First-principles data

a free-standing (101) film of 8 cation layers cut from tetragonal (P42/nmc) HfO2, indexed on a 3.6 × 3.6 × 5.2 Å cell, in-plane lattice relaxed, with areas as cut, bare by one-shot HSE06 on r²SCAN+rVV10 orbitals and geometries (remark: not checked against measurements) → E(parent bulk) − E(monoclinic P21/c bulk) 155.5 meV per cation